First-principles data

We ran rev-vdW-DF2 on Ag_3 cluster on low-cristobalite SiO$_{2}$(101) with 4.9 single silanol groups per square nanometre (adsorption only, no surface reaction) (remark: the same calculation in r2SCAN+rVV10 missed its lab check; may include a change of the surface itself) and found that its energy of the heaped or upright form less the flat-lying form is -0.05 eV.
We ran r²SCAN+rVV10 on a C atom (in CH3AlCl; bonded to 3 H and Al) of reacted AlMe2Cl (split into CH3AlCl (on Mo and O) and CH3 (on Mo)) on Mo(110) with one threefold-site O atom per two top-layer Mo atoms (2×1 periodicity) (areal coverage of 0.89 per square nanometer) (remark: other products may be lower) and found that its carbon–hydrogen bond length is 1.09 Å, its carbon–aluminum bond length is 1.92 Å and its height along the surface normal, measured from the adsorbate-free slab's topmost heavy atom is 3.0 Å.
When a free-standing (110) film of 4 cation layers cut from non-polar orthorhombic (Pbcn) ZrO2 (indexed on a 5.0 × 5.6 × 5.2 Å cell, bare) is calculated with one-shot HSE06 on r²SCAN+rVV10 orbitals and geometries (remark: not checked against measurements), the E(parent bulk) − E(monoclinic P21/c bulk) is 108.6 meV per cation.
When a free-standing (100) film of 6 cation layers cut from antipolar orthorhombic (Pbca) HfO2 (indexed on a 10.0 × 5.2 × 5.0 Å cell, with 4 H2O taken up on each face per 26 Å² cell) is calculated with PBEsol on r²SCAN+rVV10 geometries (remark: not checked against measurements; some molecules are loosely bound and turn easily; sensitive to the arrangement of H), the absolute electrostatic potential energy difference between the vacuum regions on either side of the slab is 0.01 eV.
When I_Se in free-standing monolayer 1T-PtSe$_{2}$ is calculated with HSE (remark: such sites, shapes and spins missed their lab check), the d$_{NN}$(I–Pt), q = -1 is 2.70 Å and the Bader net charge on iodine in charge state -1 is -0.19 e.
When MoOF4 adsorbed on a full inhibitor layer of butanethiol (bound by BuSH → C4H9* + S* + ½ H2; 2.7 per nm²), less one molecule per cell, on bare (110) face of tungsten (cell footprint 1.48 nm²) is calculated with r²SCAN+rVV10, the closest O···W contact, O of the molecule to W of the surface is 2.06 Å, the closest F···W contact, F of the molecule to W of the surface is 2.02 Å, the closest Mo···W contact, Mo of the molecule to W of the surface is 2.72 Å, the vertical distance of the precursor's Mo above the undisturbed layer's highest heavy atom is -2.2 Å and the net Bader charge on the adsorbed molecule is -2.23 e.
We ran DD-PBE0 on HSE06 geometries on the H–Zn complex (H$_{i}$–Zn$_{Si}$) in diamond cubic Si (charge 0, spin 1/2, about C1 symmetry, nucleus: Si with 3 Si at 2.32 to 2.36 Å and 1 Zn at 2.37 Å, 4.0 Å from the atom with the most spin) (remark: probably depends on the cell's size; the isotropic part lacks core polarization) and found that its isotropic hyperfine interaction with the ²⁹Si nucleus is -27.1 MHz and its axial spin-dipolar term b of the ²⁹Si A-tensor (A∥ = a$_{iso}$ + 2b) is -14.9 MHz.
When an O atom (bonded to 1 In, 1 Ga and 2 Zn; 2.81 Å from the defect) at an O vacancy holding one H (charge +1; as H on metal; the missing O was bonded to 1 In, 1 Ga and 1 Zn; nearest metals Ga at 1.7 Å, Zn at 1.9 Å, In at 2.9 Å, Zn at 3.5 Å and Ga at 3.5 Å) in amorphous In-Ga-Zn oxide (In:Ga:Zn = 1:2:1) is calculated with r²SCAN (remark: not checked against measurements; a learned potential made the glass; includes a lasting rearrangement of the glass; without the cell's charged background, about 0.2 eV higher per unit of positive charge; with the core hole its sign may differ), the O 1s binding energy shift in the initial-state approximation, relative to the O mean in the pristine film is -0.10 eV and the initial-state chemical shift of the O 1s XPS binding energy from the same atom's defect-free value is 0.10 eV.
We ran r²SCAN on the (001) surface of TiAl$_{3}$ (space group I4/mmm) (D022 structure, 17.1 Å slab, relaxed in the 1×1 cell, cut between atomic planes 2.14 Å apart, with Al outermost on one side and Ti and Al on the other, on the side cut with Al outermost, for the Ti atom 1.99 Å below the outermost atom) (remark: r2SCAN probably overstates the clean faces' magnetism) and found that its outward displacement from the ideal bulk position is 0.01 Å, its lateral atomic relaxation from the bulk-truncated position is 0.00 Å, its Bader charge is 0.82 e and its d$_{min}$(Ti-Al) is 2.704 Å.
We ran rev-vdW-DF2 on C-doped stepped Ru(10$\bar{1}$5) (one dopant atom on the Ru site 0.8 Å below the surface) (C displaced from the lattice site after relaxation) (remark: this method missed its lab check on pure metals) and found that its ΔE$_{sub}$ for C replacing Ru, with μ(C) = E(CH$_{4}$, gas) − 2 E(H$_{2}$, gas) and μ(Ru) = E(solid Ru) per atom is 3.19 eV and its solute segregation energy (zero at the corresponding site 3.9 Å deep, negative where this site is more stable) is -1.09 eV.
When a pseudomorphic Ir overlayer on Pt(110) (1 ML film) is calculated with r²SCAN+rVV10 (remark: the program warned about an electronic state; the slab's magnetism may be an artefact), the WF is 5.03 eV, the min. distance, first deposited layer to substrate platinum atoms is 2.59 Å, the Bader charge q per atom, first atomic layer is 0.09 e, the absolute Hirshfeld spin moment per atom of the top layer is 0.58 Bohr magnetons and the top-layer d-band center, ε$_{d}$ − E$_{F}$ is -2.13 eV.
We ran r²SCAN ΔSCF on HSE06 geometries on an O atom (bonded to 2 Si at 1.60 to 1.64 Å with an angle of 143°; 3.0 Å from the defect's centre; 1.7 Å into the amorphous SiO2 from the interface at the C face (000-1) of 4H-SiC) at interstitial H (charge +1; at the interface at the C face (000-1) of 4H-SiC) in a stack of SiO$_{2}$ on the basal planes of 4H-SiC (remark: atoms' shifts narrowly missed their lab check; one small model of the interface) and found that its change in the same atom's O 1s binding energy on introducing the defect is 0.83 eV.
We ran r²SCAN+rVV10 on the reaction RuO4 → RuO3* + O* at a full inhibitor layer of benzotriazole (bound by benzotriazole → C6H4N3* + ½ H2; 4.7 per nm²), less one molecule per cell, on bare Cu(111) (1.48 nm² cell) (remark: not checked against measurements; the inhibitors move aside, over an unknown barrier) and found that its reaction energy from the separated reactants to the adsorbed products is -2.38 eV.
When polar orthorhombic (Pca21) ZrO2 with Al on 6.25% of the cation sites and compensating vacancies on 1.56% of the O sites ((111) film at -1% biaxial strain, one quasi-random Zr30Al2O63 cell) is calculated with r²SCAN+rVV10 (remark: the polar phase is strongly distorted), the CN_eff(Al) is 4.9, the average first-shell bond length of Al is 1.879 Å, the CN_eff(Zr) is 6.5, the average first-shell bond length of Zr is 2.132 Å, the CN_eff(O) is 3.2 and the average first-shell bond length of O is 2.111 Å.
When a Rh interstitial defect (Rh$_{i}$) in 4H-SiC (energetically preferred configuration in each charge state) is calculated with r²SCAN (remark: the spin is unsure; not checked against measurements), the (+1/0) CTL above the VBM is 0.78 eV, the pressure coefficient of the energy separation from the VBM up to the (+1/0) level is 20 meV/GPa and the d(E$_{C}$ − E$_{T}$)/dp, +1/0 level is -18 meV/GPa.
We ran HSE06 on r²SCAN geometries on an O atom (bonded to 2 In and 1 Ga; 3.16 Å from the defect) at interstitial H (charge -1; as a hydroxyl; nearest metals Ga at 2.4 Å, In at 2.6 Å, In at 2.7 Å, Zn at 3.3 Å and In at 3.6 Å) in amorphous In-Ga-Zn oxide (In:Ga:Zn = 3:1:2) (remark: such values missed their lab check; a learned potential made the glass; it may ionize in a larger cell; metals trap two of the electrons, and in HSE06 such forms are almost never as stable as charge +1) and found that its C_Q(¹⁷O) is 6.03 MHz.
We ran r²SCAN on a Cu-for-Ba substitution (CuBa) in rhombohedral BaTiO$_{3}$ and found that its minimum Cu–O interatomic distance in charge state +1 is 1.86 Å, its magnitude of the Cu displacement from its lattice site for defect charge +1 is 1.47 Å, its minimum Cu–O interatomic distance in charge state 0 is 1.97 Å, its magnitude of the Cu displacement from its lattice site for defect charge 0 is 1.35 Å, its minimum Cu–O interatomic distance in charge state -1 is 2.07 Å and its magnitude of the Cu displacement from its lattice site for defect charge -1 is 0.94 Å.
We ran DFT-LDA on polar orthorhombic (Pca21) Hf0.5Zr0.5O2 with Ge on 9.38% of the cation sites (stress-free, one quasi-random Zr15Hf14Ge3O64 cell, uniform polarization reversal through the tetragonal structure) (remark: not checked against measurements) and found that its ferroelectric switching energy barrier is 28.6 meV per formula unit, its ΔE between final and initial polarization states, E$_{final}$ − E$_{initial}$, with dopants kept on their original sites is 17.8 meV per formula unit and its spontaneous polarization P$_{s}$ (half the switched charge along c) is 44.9 μC/cm2.
When a Ga atom (with a share of the trapped electrons; neighbours O at 1.93, 1.94, 2.07 and 2.31 Å; nearest metal Ga at 2.49 Å; 4.91 Å from the defect) at an O vacancy holding one H (charge -1; as H on metal; the missing O was bonded to 2 Ga and 1 Zn; nearest metals Ga at 1.9 Å, Zn at 2.1 Å, Ga at 2.7 Å, Ga at 3.1 Å and Zn at 3.4 Å) in amorphous InGaZnO4 is calculated with r²SCAN (remark: such values missed their lab check; a learned potential made the glass; it may ionize in a larger cell; metals trap two of the electrons, and in HSE06 such forms are almost never as stable as charge +1; the sign means little, as η is near 1), the ⁷¹Ga NMR quadrupolar coupling parameter C_Q is 16.6 MHz and the η$_{Q}$ is 0.94.
When B3-type AlN with cation-site occupancies of 12.5% Mg and 12.5% Hf (σ = 0, single SQS configuration, Al$_{36}$Mg$_{6}$Hf$_{6}$N$_{48}$) is calculated with HSE06 on r²SCAN+rVV10 geometries (remark: this method missed its lab check), the calculated band gap E$_{g}$ (counting any defect levels) is 3.29 eV.
When a free-standing [2$\bar{1}$$\bar{1}$0] nanowire (d = 0.92 nm) of TaN (space group P$\bar{6}$m2) (wire stoichiometry Ta$_{9}$N$_{9}$, 18 atoms in the 1D unit cell) is calculated with RPBE on rescaled r²SCAN geometries (remark: functionals differ widely on its moments; another spin state competes), the DOS at E$_{F}$ is 0.334 states/(eV atom).
When an O atom (bonded to 1 In and 2 Ga; 2.71 Å from the defect) at an O vacancy holding two H (charge 0; as two H on metals; the missing O was bonded to 1 In and 2 Ga; nearest metals Ga at 1.9 Å, Ga at 2.0 Å, In at 2.2 Å, In at 3.5 Å and Ga at 3.7 Å) in amorphous In-Ga oxide (In:Ga = 1:1) is calculated with r²SCAN (remark: not checked against measurements; a learned potential made the glass; with the core hole its sign may differ), the O 1s binding energy shift in the initial-state approximation, relative to the O mean in the pristine film is -0.32 eV and the initial-state chemical shift of the O 1s XPS binding energy from the same atom's defect-free value is -0.12 eV.
When the reaction [Zr(C$_{3}$H$_{2}$O$_{4}$)(OH)$_{2}$(H$_{2}$O)$_{4}$] + C$_{3}$H$_{4}$O$_{4}$ ⇌ [Zr(C$_{3}$H$_{2}$O$_{4}$)$_{2}$(H$_{2}$O)$_{4}$] + 2 H$_{2}$O in aqueous solution (ligand, in any protonation state: malonate) is calculated with PBE0-D3(BJ)/SMD//B3LYP-D4 with 12 explicit outer waters (remark: not checked against measurements, and ωB97M-V/SMD's mean absolute error on binding constants is 1.8 log units), the decimal logarithm of the equilibrium constant K at 25 °C is 8.0.
When an isolated pair of neutral Mn and Br atoms (lowest electronic state found, positive if the Br end is positive) is calculated with scalar-relativistic r²SCAN, the permanent dipole moment (PDM) at R = 1.2 Å is -0.78 D, the permanent dipole moment (PDM) at R = 1.3 Å is -1.24 D, the permanent dipole moment (PDM) at R = 1.4 Å is -1.51 D, the permanent dipole moment (PDM) at R = 1.5 Å is -1.71 D, the permanent dipole moment (PDM) at R = 1.6 Å is -1.90 D and the permanent dipole moment (PDM) at R = 1.8 Å is -2.13 D.